Relaxed structures from a DFT study of interstitial O near the interface of SiO2 on the polar faces of Al0.25Ga0.75N

They can include metastable forms and reference structures, such as a clean host or a free molecule. Learned potentials proposed many of the starting structures, and made any amorphous part.

A periodic cell (Al40Ga118H12N150O147Si66, charge +1, net moment 1 μB), relaxed in HSE06:
533
Lattice="11.0371 11.4701 0 -11.9201 11.4701 0 0.8757 -0.6175 24.9292" pbc="T T T"
N 2.308 8.843 0.449
N -2.981 7.182 0.488
N -9.172 8.842 0.453
N -3.422 18.65 0.495
N -6.85 11.065 0.597
N 4.632 11.076 0.577
N -2.074 4.161 0.688
N 3.298 5.723 0.743
N 0.166 6.451 0.719
N -6.051 7.937 0.693
N 5.432 7.935 0.69
N -2.514 15.632 0.695
N 5.802 16.37 0.745
N 2.857 17.193 0.724
N -0.276 17.921 0.713
N -0.725 9.569 0.833
N 0.596 14.875 0.848
N -5.675 16.367 0.757
N -1.102 1.137 0.936
N 1.041 3.395 0.861
N -3.691 10.324 0.853
N 7.79 10.325 0.852
N -10.031 11.887 0.879
N 1.446 11.904 0.86
N -1.544 12.609 0.929
N -4.691 13.377 0.877
N 6.787 13.383 0.867
N 3.697 14.176 0.944
N -1.158 21.037 0.851
N -7.78 14.168 0.968
Ga -3.448 5.413 1.246
Ga -1.188 7.722 1.222
Ga -7.38 9.301 1.217
Ga 4.109 9.315 1.191
Al 1.049 10.086 1.246
Ga -1.621 19.187 1.234
Ga -0.324 4.698 1.33
Ga 1.923 7.046 1.256
Ga -4.256 8.515 1.306
Ga 7.229 8.517 1.304
Al -10.419 10.066 1.282
Ga 6.359 11.564 1.34
Ga -8.168 12.316 1.314
Ga 3.311 12.331 1.296
Ga -0.761 16.176 1.341
Ga -3.884 16.882 1.253
Ga 1.484 18.508 1.268
Ga -2.463 2.396 1.404
Ga 2.792 3.972 1.426
Al 5.032 6.181 1.37
Al -1.988 10.862 1.433
Al 9.493 10.859 1.435
Ga -5.122 11.556 1.352
Al 0.153 13.138 1.45
Ga -2.902 13.866 1.407
Ga 2.35 15.451 1.423
Al 4.582 17.648 1.375
Al 0.596 1.653 1.459
Ga -6.001 14.643 1.504
Ga 5.471 14.649 1.496
N -3.438 5.46 3.239
N -1.204 7.732 3.203
N -7.366 9.231 3.221
N 4.131 9.248 3.189
N 1.096 10.012 3.163
N -3.885 16.927 3.249
N -1.644 19.198 3.214
N 0.666 21.458 3.203
N 0.633 1.649 3.325
N -0.307 4.69 3.279
N 5.007 6.226 3.287
N 1.978 7.031 3.282
N -4.313 8.49 3.258
N 7.163 8.489 3.258
N -2.028 10.802 3.308
N 9.45 10.799 3.31
N -5.139 11.564 3.304
N 6.345 11.571 3.292
N -8.187 12.327 3.29
N 3.293 12.342 3.27
N 0.186 13.133 3.312
N 8.539 13.882 3.347
N -0.75 16.172 3.286
N 4.57 17.696 3.277
N 1.534 18.491 3.256
N 2.814 4.006 3.379
N -2.942 13.882 3.352
N -6.004 14.682 3.419
N 5.474 14.687 3.408
N 2.37 15.479 3.357
Al 3.269 5.756 3.832
Ga 0.141 6.483 3.837
Al 5.428 8.005 3.848
Al 2.401 8.823 3.811
Ga -0.689 9.511 3.847
Ga 1.025 3.438 3.934
Ga -2.092 4.215 3.917
Ga -2.963 7.23 3.893
Al -6.049 7.993 3.862
Ga -3.81 10.279 3.911
Ga 7.665 10.284 3.905
Ga -6.895 11.019 3.913
Ga 4.585 11.047 3.897
Ga -9.965 11.798 3.873
Ga 1.514 11.824 3.851
Ga -1.588 12.601 3.922
Ga 9.884 12.598 3.921
Ga -7.784 14.118 3.932
Ga 3.686 14.141 3.938
Ga 0.593 14.922 3.939
Ga -2.522 15.686 3.92
Al -5.593 16.45 3.917
Al 5.883 16.456 3.916
Al 2.825 17.229 3.905
Ga -0.272 17.961 3.872
Ga -3.401 18.7 3.892
Al 1.949 20.234 3.881
Ga -1.133 20.976 3.858
Ga -4.7 13.344 3.967
Ga 6.773 13.355 3.959
O 3.204 5.789 5.745
N 2.436 8.831 5.705
N 0.202 6.445 5.822
N -2.936 7.251 5.85
N -6.051 8.031 5.774
N 5.403 8.022 5.774
N -0.689 9.511 5.801
N -9.976 11.814 5.821
N 1.505 11.848 5.796
N -5.617 16.451 5.822
N 5.894 16.454 5.812
N 2.798 17.238 5.807
N -0.254 17.933 5.846
N -3.4 18.721 5.847
N 1.969 20.216 5.808
N -1.142 20.987 5.807
N 0.998 3.451 5.873
N -2.032 4.22 5.863
N -3.843 10.312 5.87
N 7.624 10.314 5.866
N -6.869 11.008 5.88
N 4.615 11.041 5.86
N -1.593 12.586 5.859
N 9.879 12.586 5.858
N -4.724 13.313 5.904
N 6.758 13.324 5.893
N -7.793 14.122 5.874
N 3.68 14.139 5.877
N 0.557 14.934 5.869
N -2.48 15.689 5.869
Al 1.917 7.096 6.18
Al -7.328 9.251 6.446
Al 4.162 9.301 6.422
Ga 1.056 10.083 6.422
Ga -2.036 10.783 6.444
Ga 9.435 10.782 6.443
Ga 8.543 13.873 6.45
Ga 2.343 15.443 6.449
Al -0.733 16.18 6.447
Al 1.49 18.459 6.417
Ga 0.609 1.604 6.474
Ga 2.758 3.836 6.481
Al -0.302 4.698 6.451
Ga -3.393 5.47 6.516
Ga -1.158 7.747 6.465
Ga -4.294 8.511 6.492
Ga 7.189 8.523 6.497
Al -5.143 11.555 6.482
Al 6.336 11.577 6.473
Ga -8.212 12.287 6.474
Ga 3.265 12.335 6.465
Ga 0.18 13.117 6.462
Ga -2.929 13.867 6.454
Ga -6.01 14.65 6.497
Ga 5.462 14.669 6.482
Ga -3.825 16.938 6.515
Ga 4.576 17.724 6.496
Ga -1.612 19.22 6.457
Ga 0.618 21.5 6.452
Ga 5.105 6.289 6.555
N 2.076 7.426 7.984
N -0.345 4.595 8.328
N 4.264 9.313 8.332
N -0.738 16.154 8.33
N 1.49 18.436 8.319
N 0.651 1.56 8.413
N 2.839 3.808 8.375
N -1.185 7.756 8.414
N -7.294 9.221 8.359
N 1.035 10.213 8.381
N -2.026 10.76 8.38
N 9.44 10.758 8.378
N -5.15 11.572 8.378
N 6.348 11.597 8.368
N -8.235 12.311 8.425
N 3.24 12.379 8.422
N 0.202 13.094 8.404
N 8.531 13.832 8.366
N -2.935 13.854 8.371
N -6.045 14.688 8.447
N 5.432 14.706 8.436
N 2.372 15.403 8.384
N -1.644 19.244 8.402
N 0.626 21.557 8.415
N -3.439 5.443 8.47
N -6.412 6.248 8.49
N 5.045 6.224 8.508
N -4.341 8.484 8.456
N 7.13 8.471 8.458
N -3.879 16.912 8.463
Ga 2.456 9.054 8.889
Al 3.682 14.167 8.934
Ga -0.32 17.942 8.936
Ga 1.945 20.229 8.913
Ga -2.105 4.119 9.031
N 1.859 6.532 8.962
Ga -3.806 10.281 9.002
Ga 7.661 10.281 8.999
Ga -6.9 11.015 9.029
Ga 4.604 11.103 9.026
Al -9.96 11.822 9.048
Al 1.509 11.914 9.046
Ga -1.599 12.571 8.967
Ga 9.864 12.557 8.973
Ga -4.693 13.366 9.025
Ga 6.769 13.385 9.024
Al -7.767 14.062 8.952
Ga 0.592 14.889 9.033
Ga -2.492 15.633 9.016
Ga 2.839 17.164 9.026
Ga 1.018 3.365 9.054
Ga -0.109 6.323 9.084
Ga -2.983 7.246 9.115
Al -6.052 8.004 9.149
Ga -0.681 9.54 9.085
Al 5.879 16.426 9.137
Ga -3.4 18.711 9.106
Ga -1.14 21.005 9.077
Ga 3.427 5.415 9.213
Al 5.416 8.024 9.165
Al -5.564 16.403 9.156
N 2.374 8.722 10.763
N -7.826 14.179 10.781
N 3.65 14.2 10.77
N 1.92 20.157 10.848
N -2.053 4.088 10.939
Al 1.884 6.925 10.872
N -3.773 10.288 10.916
N 7.694 10.286 10.914
N -1.612 12.582 10.867
N 9.857 12.577 10.873
N -2.48 15.572 10.923
N -0.284 17.96 10.858
N 0.988 3.301 10.987
N 0.083 6.467 10.967
N -6.938 11.013 11.015
N 4.535 11.026 11.011
N -9.923 11.85 10.995
N 1.556 11.866 10.995
N -4.658 13.378 10.969
N 6.813 13.381 10.97
N 0.553 14.785 10.977
N 2.765 17.196 11.008
N -3.385 18.709 11.042
N 3.244 5.649 11.13
N -2.954 7.24 11.05
N -6.136 8.077 11.136
N 5.337 8.065 11.142
N -0.638 9.568 11.08
N -5.597 16.393 11.106
N 5.875 16.401 11.097
N -1.09 21.047 11.074
Al 1.437 18.423 11.172
Ga -2.032 10.827 11.545
Ga 9.433 10.823 11.548
Ga -5.115 11.575 11.518
Ga 6.355 11.58 11.522
Ga -8.113 12.453 11.507
Ga 3.365 12.476 11.496
Al -2.888 13.834 11.545
Ga -0.718 16.145 11.523
Al 0.547 1.524 11.556
Ga -0.293 4.643 11.59
Al 3.931 9.323 11.638
Ga -10.299 10.044 11.574
Ga 1.191 10.04 11.565
Al 0.111 13.012 11.555
Al 8.579 13.825 11.56
Ga -6.091 14.539 11.588
Ga 5.381 14.552 11.576
Ga 2.311 15.365 11.643
Ga 2.737 3.842 11.728
Ga -3.317 5.403 11.672
Ga -4.265 8.541 11.683
Ga 7.217 8.537 11.68
Al -7.535 9.327 11.656
Ga -3.749 16.872 11.666
Ga -1.586 19.206 11.737
Ga -1.165 7.739 11.801
Ga 4.532 17.686 11.798
Ga 4.985 6.204 11.862
O -6.843 13.467 13.044
O 4.632 13.463 13.029
O -8.794 9.726 13.107
O 2.667 9.672 13.082
O 0.235 0.913 13.163
H 2.733 3.558 13.225
O -0.207 12.409 13.163
O -2.598 13.6 13.233
O 8.889 13.591 13.245
H 2.367 15.254 13.165
O -0.085 5.049 13.328
H -1.041 7.909 13.32
O -4.98 11.406 13.286
O 6.506 11.409 13.288
O -0.541 16.624 13.255
H -1.388 19.32 13.257
O -2.766 5.249 13.381
O -3.966 8.921 13.447
O 7.517 8.917 13.443
O -3.225 16.719 13.379
O 4.534 17.524 13.622
O 5.029 6.066 13.68
O -2.397 11.037 13.715
O 9.081 11.028 13.728
Si -1.619 12.547 13.945
Si -3.983 10.411 14.033
Si 7.492 10.405 14.037
Si 9.865 12.534 13.955
Si -1.399 5.201 14.226
Si -1.838 16.704 14.192
Si 4.765 13.746 14.642
O 2.831 19.165 14.644
O 3.301 7.697 14.697
Si -8.476 9.274 14.69
Si 2.992 9.265 14.681
Si -6.718 13.742 14.661
O -5.551 14.886 14.801
O 5.941 14.883 14.78
O -7.096 10.05 14.927
O 4.35 10.09 14.888
Si 4.155 6.352 15.003
Si 3.696 17.824 14.965
O 3.29 14.183 15.141
O 3.015 5.209 15.229
O -1.383 6.522 15.197
O -8.194 14.164 15.168
O -1.752 15.463 15.215
O 2.556 16.692 15.229
O -1.835 18.012 15.18
O -1.353 3.973 15.27
O -0.828 1.44 15.484
O -1.287 12.921 15.477
O -4.559 10.473 15.554
O 6.897 10.46 15.551
O -6.302 12.481 15.563
O 5.176 12.492 15.558
O 1.15 3.237 15.714
O 0.717 14.694 15.671
Si 2.689 3.742 15.832
O -9.603 9.545 15.817
O 1.857 9.545 15.799
Si 5.355 10.92 15.843
Si 2.246 15.214 15.814
O -3.728 5.569 15.905
Si -6.101 10.914 15.861
O -4.171 17.046 15.909
Si -0.413 2.931 16.031
Si -0.846 14.411 16.002
Si -4.799 15.534 16.093
Si 6.676 15.529 16.083
O -6.436 6.566 16.332
Si -2.535 6.646 16.304
Si -2.978 18.123 16.299
O 5.043 6.553 16.382
O -2.846 8.242 16.53
O 8.633 8.249 16.531
O -1.006 21.107 16.65
O -0.575 9.645 16.65
O -3.773 14.471 16.745
O 7.679 14.461 16.762
Si 0.954 9.387 17.154
O -5.98 15.72 17.188
O 5.475 15.728 17.154
Si 0.521 20.857 17.164
O 4.869 10.564 17.333
O 2.989 3.795 17.396
Si -2.018 9.375 17.357
Si 9.469 9.376 17.356
O -6.575 10.572 17.358
O 2.522 15.258 17.381
O -0.865 3.013 17.596
O -2.885 10.72 17.638
O 8.61 10.729 17.631
O -1.286 14.511 17.568
Si 5.592 5.741 17.707
Si 5.139 17.224 17.667
O -2.023 6.159 17.76
O -2.456 17.635 17.751
O 1.07 7.932 17.907
O 0.64 19.405 17.919
Si -2.421 2.944 18.093
Si -2.838 14.421 18.077
O -10.058 10.536 18.232
O 1.424 10.53 18.225
O -4.57 6.261 18.5
O 6.925 6.258 18.524
Si 2.678 16.074 18.742
O 3.933 17.101 18.723
Si 3.124 4.603 18.763
O 4.393 5.613 18.772
Si -3.062 5.76 18.935
O -1.608 8.899 18.854
Si -6.545 11.017 18.911
Si 4.92 11.001 18.888
O -3.027 13.042 18.871
O 8.415 13.039 18.891
Si -3.482 17.228 18.936
O -2.046 20.37 18.854
O 1.82 5.537 18.968
Si -3.451 11.498 18.965
Si 8.021 11.488 18.959
O 1.375 17.003 18.974
O -2.903 4.149 19.081
O -7.437 12.361 19.117
O 4.046 12.354 19.101
O -3.32 15.617 19.073
O -5.023 11.409 19.187
O 6.449 11.366 19.157
Si 1.371 7.059 19.266
Si 0.946 18.531 19.276
Si 1.237 11.088 19.749
O 3.36 3.418 19.821
O -7.031 9.735 19.796
O 4.434 9.722 19.778
Si -10.245 11.083 19.76
O 2.941 14.892 19.797
O 2.101 1.155 19.982
O 2.596 7.798 20.012
O 1.663 12.632 19.959
O 2.183 19.262 20.012
Si -8.343 13.314 20.082
Si 3.143 13.316 20.061
Si -1.528 9.834 20.183
Si 9.947 9.832 20.185
O -0.294 10.864 20.173
O 11.181 10.862 20.183
O -2.584 6.484 20.293
O 0.089 6.883 20.262
O -2.823 10.774 20.273
O 8.648 10.767 20.269
O -2.999 17.944 20.296
O -0.332 18.367 20.281
Si -8.21 9.095 20.712
Si 3.258 9.097 20.703
O -9.352 10.233 20.801
O 2.13 10.248 20.799
Si -1.3 7.121 21.047
Si -1.726 18.593 21.057
O -1.435 8.712 21.322
O -1.883 20.182 21.326
O -7.578 13.362 21.502
O 3.906 13.362 21.481
O -6.124 11.227 22.104
O 5.364 11.228 22.085
O -7.836 8.661 22.239
O 3.637 8.659 22.23
O -1.379 6.465 22.562
Si -6.67 12.64 22.599
Si 4.812 12.641 22.58
O -1.812 17.937 22.571
O -5.326 8.643 23.174
O 6.144 8.643 23.175
O 4.919 15.679 23.232
O 5.362 4.204 23.251
O 0.008 4.288 23.3
O 1.564 7.317 23.261
O -0.433 15.759 23.301
O 1.123 18.792 23.262
O -1.262 1.923 23.389
O -2.69 4.108 23.391
O 2.765 4.708 23.372
O -4.075 6.262 23.403
O -5.48 13.423 23.38
O -1.712 13.398 23.394
O 5.999 13.424 23.363
O -3.13 15.588 23.403
O 2.324 16.183 23.353
O -4.515 17.729 23.4
O 1.559 0.883 23.528
Si 2.711 8.383 23.546
Ga -5.45 10.38 23.531
Ga 6.037 10.387 23.515
O 1.111 12.349 23.5
O 4.685 6.619 23.56
O -2.744 8.335 23.579
O 8.73 8.329 23.584
O 10.351 10.345 23.645
O -1.137 10.353 23.637
O -3.709 10.914 23.594
O 7.781 10.909 23.583
O 4.242 18.093 23.554
Si 2.271 19.855 23.555
Ga 1.2 5.578 23.683
Si -2.519 6.75 23.676
O -9.451 9.87 23.688
O 2.027 9.868 23.694
O -7.782 12.138 23.749
O 3.696 12.135 23.722
Ga -4.891 15.193 23.726
Ga 6.583 15.197 23.718
Ga 0.762 17.05 23.684
Si -2.958 18.214 23.68
Si -1.263 3.467 23.799
Si -5.321 7.242 23.846
Si 6.161 7.24 23.841
Si -1.702 14.941 23.806
Ga -0.189 0.593 23.88
Si 4.215 5.086 23.861
Ga -0.634 12.068 23.874
Si 3.772 16.558 23.852
Si -2.608 9.859 24.012
Si 8.878 9.854 24.012
Si -9.188 11.42 24.049
Si 2.288 11.428 24.031
H 0.081 9.051 24.744
H 1.949 2.753 24.766
H -3.853 12.729 24.783
H 7.627 12.739 24.772
H 1.5 14.245 24.754
H -0.335 20.518 24.761
H -6.81 13.586 24.884
H 4.669 13.601 24.861
